Simulation summary

ZrPd2Ga [P63/mmc] by PBEsol => elastic constant C33 270.9 GPa, elastic constant C44 43.05 GPa, Poisson's ratio (Hill average) 0.353, longitudinal speed of sound in a polycrystal 5.046 km/s, transverse speed of sound in a polycrystal 2.406 km/s, elastic Debye temperature 315.1 K
La2Cu2GeAl [P-6m2] by PBEsol => elastic constant C33 75.05 GPa, elastic constant C44 30.84 GPa, Drude plasma energy (mean over directions) 3.183 eV, Drude plasma energy (in the basal plane) 3.646 eV, Drude plasma energy (along c) 1.949 eV, resistivity times mean free path, ρλ (mean over directions) 16.81 10⁻¹⁶ Ω m²
RbGeAs [P3m1] by PBEsol => elastic constant C33 48.62 GPa, elastic constant C44 20.16 GPa, Poisson's ratio (Hill average) 0.259, longitudinal speed of sound in a polycrystal 3.603 km/s, transverse speed of sound in a polycrystal 2.055 km/s, elastic Debye temperature 222.8 K
Zr3Au3Cu2 [P-62m] by r2SCAN => elastic constant C33 164.1 GPa, elastic constant C44 56.34 GPa, Poisson's ratio (Hill average) 0.349, longitudinal speed of sound in a polycrystal 4.233 km/s, transverse speed of sound in a polycrystal 2.037 km/s, elastic Debye temperature 260.2 K
ordered ZrS1.5Te0.5 [P3m1] by rVV10 => elastic constant C33 42.77 GPa, elastic constant C44 9.54 GPa, Poisson's ratio (Hill average) 0.254
Co2AlSi2 [P-3m1] by r2SCAN => elastic constant C33 447.9 GPa, elastic constant C44 91.27 GPa, Poisson's ratio (Hill average) 0.259, longitudinal speed of sound in a polycrystal 7.929 km/s, transverse speed of sound in a polycrystal 4.522 km/s, elastic Debye temperature 653.1 K
Ta3W2Co [P4/mmm] by PBEsol => elastic constant C33 402.7 GPa, elastic constant C44 66.72 GPa, Poisson's ratio (Hill average) 0.356, longitudinal speed of sound in a polycrystal 4.597 km/s, transverse speed of sound in a polycrystal 2.173 km/s, elastic Debye temperature 290.7 K
Mg5PdAl [P4/mmm] by HISS => elastic constant C33 78.40 GPa, elastic constant C44 41.06 GPa, Poisson's ratio (Hill average) 0.240, longitudinal speed of sound in a polycrystal 5.752 km/s, transverse speed of sound in a polycrystal 3.364 km/s, elastic Debye temperature 405.2 K
Sr2Pd3In [R-3m] by PBEsol => elastic constant C33 153.4 GPa, elastic constant C44 21.56 GPa, Poisson's ratio (Hill average) 0.326, longitudinal speed of sound in a polycrystal 3.919 km/s, transverse speed of sound in a polycrystal 1.990 km/s, elastic Debye temperature 239.9 K
NaK2F3 [I4/mmm] by LDA => elastic constant C33 112.7 GPa, elastic constant C44 16.32 GPa, Poisson's ratio (Hill average) 0.281, longitudinal speed of sound in a polycrystal 5.412 km/s, transverse speed of sound in a polycrystal 2.988 km/s, elastic Debye temperature 397.9 K
LaZrAu2Ge2 [P-3m1] by HSE06 => elastic constant C33 114.9 GPa, elastic constant C44 48.69 GPa, Poisson's ratio (Hill average) 0.319, longitudinal speed of sound in a polycrystal 4.020 km/s, transverse speed of sound in a polycrystal 2.074 km/s, elastic Debye temperature 250.1 K
Ba3Li2Zn [P4/mmm] by PBEsol => elastic constant C33 18.07 GPa, elastic constant C44 12.01 GPa, Drude plasma energy (mean over directions) 2.988 eV, Drude plasma energy (in the basal plane) 3.046 eV, Drude plasma energy (along c) 2.870 eV, resistivity times mean free path, ρλ (mean over directions) 18.20 10⁻¹⁶ Ω m²